When HexSH adsorbed on bare TiN(100) (coverage 0.86 per nm², intact) is calculated with vdW-DF2 (remark: the same calculation in r2SCAN+rVV10 missed its lab check), the adsorption energy (negative if bound) is -0.99 eV.
When NH3 adsorbed on 4H-SiC(000-1), with one H on each top C atom (coverage 1.02 per nm², intact) is calculated with HSE06-D3//r2SCAN+rVV10 (remark: not checked against measurements), the adsorption energy (negative if bound) is -0.16 eV.
When H2 on Al-terminated theta-phase CuAl2(001) with a preadsorbed N(CH3)2 density of 4.8 × 10¹⁴ cm⁻² (surface cell area 1.46 nm²) is calculated with r2SCAN+rVV10//rev-vdW-DF2 (remark: the same calculation in rev-vdW-DF2 missed its lab check on clean surfaces; the surface itself rearranges; the search may have missed a lower arrangement of the layer), the adsorption energy (negative if bound) is -0.04 eV and the change in adsorption energy from the clean surface (positive if weaker) is 0.00 eV.
We ran r2SCAN+rVV10 on atomic S adsorbed on a-SiO2 with 4.1 OH nm⁻² (coverage of 0.69 nm⁻²) (remark: this method missed its lab check; one small patch, and a learned potential made the glass; the surface is metastable, as it has a lower form; a bond of the surface opens) and found that its adsorption energy (negative if bound) is -1.59 eV.
We ran ωB97M-V//r2SCAN+rVV10 on thiophene adsorbed on bare monoclinic WO3(001) (undissociated, 0.92 molecules/nm²) (remark: not checked against measurements) and found that its adsorption energy (negative if bound) is -0.81 eV.
When SF6 on clean anatase TiO2(101) (undissociated, 0.86 molecules/nm²) is calculated with ωB97M-V//r2SCAN+rVV10 (remark: not checked against measurements), the adsorption energy (negative if bound) is -0.35 eV.
We ran optB88-vdW//rev-vdW-DF2 on Ni(PF3)4 adsorbed on Ni-terminated δ-Ni2Si(100) (axes b < a < c) (remark: the same calculation in rev-vdW-DF2 missed its lab check; some starts fell apart, so it may be short-lived) and found that its adsorption energy (negative if bound) is -0.80 eV and its formation energy (against Ni(s), HF(g), PH3(g) and H2(g)) is -8.85 eV.
We ran vdW-DF2 on tricarbonyl(2,3-dimethylbutadiene)ruthenium adsorbed on Mo(110), with half a layer of O in threefold hollows (2×1) (undissociated, 0.89 molecules/nm²) (remark: not checked against measurements; at best metastable, as a reacted form is lower in r2SCAN+rVV10) and found that its adsorption energy (negative if bound) is -0.12 eV.
We ran r2SCAN+rVV10 on HNEtMe adsorbed on bare Si(100), with buckled dimers (p(2×2)) (coverage 0.85 per nm², intact) (remark: this method missed its lab check) and found that its adsorption energy (negative if bound) is -2.06 eV.
We ran rev-vdW-DF2 on N2 on H-covered Ru(0001) (θ_H = 1 ML, fcc hollows) (undissociated, 0.99 molecules/nm²) (remark: not checked against measurements) and found that its adsorption energy (negative if bound) is -0.09 eV.
When CH4 on CH-precovered Rh(111) (4.0 CH/nm²) (surface cell area 1.01 nm²) is calculated with optB88-vdW//rev-vdW-DF2 (remark: the same calculation in rev-vdW-DF2 missed its lab check on clean surfaces), the adsorption energy (negative if bound) is -0.22 eV and the change in adsorption energy from the clean surface (positive if weaker) is -0.03 eV.
When TiCl4 adsorbate on a substrate-free MoS2 monolayer (undissociated, 0.72 molecules/nm²) is calculated with ωB97M-V//r2SCAN+rVV10 (remark: not checked against measurements), the adsorption energy (negative if bound) is -0.51 eV.
When phenol adsorbed on hydroxylated α-Al2O3(0001), with 15.3 bridging OH per nm² (coverage 0.73 per nm², intact) is calculated with rev-vdW-DF2//r2SCAN+rVV10 (remark: not checked against measurements), the adsorption energy (negative if bound) is -0.86 eV.
When adsorbed CO on a bare monoclinic HfO2 (-111) surface (undissociated, 0.76 molecules/nm²) is calculated with HSE06-D3//r2SCAN+rVV10, the adsorption energy (negative if bound) is -0.58 eV.
We ran vdW-DF2 on MoO2Cl2 adsorbed on the bare (111) facet of Pt (undissociated, 0.94 molecules/nm²) (remark: the same calculation in r2SCAN+rVV10 missed its lab check; partly dissociated, with a bond stretched by over 18%) and found that its adsorption energy (negative if bound) is -0.68 eV.
When SiMe2Cl2 adsorbed on β-Si3N4(0001) with 6.0 NH2 and 6.0 NH per nm² (undissociated, 0.67 molecules/nm²) is calculated with HSE06-D3//r2SCAN+rVV10 (remark: not checked against measurements), the adsorption energy (negative if bound) is -0.53 eV.